DFT results

We ran HSE06 on r²SCAN geometries on an O atom (bonded to 1 In, 2 Ga and 1 Zn; 2.85 Å from the defect) at an O vacancy (charge 0; the missing O was bonded to 2 Ga and 1 Zn; nearest metals Ga at 1.4 Å, Ga at 1.5 Å, Zn at 2.8 Å, In at 2.9 Å and In at 3.4 Å) in a-InGaZnO4 (remark: such values missed their lab check; a learned potential made the glass; includes a lasting rearrangement of the glass; the sign means little, as η is near 1) and found that its C_Q (e²qQ/h) of ¹⁷O is 3.06 MHz.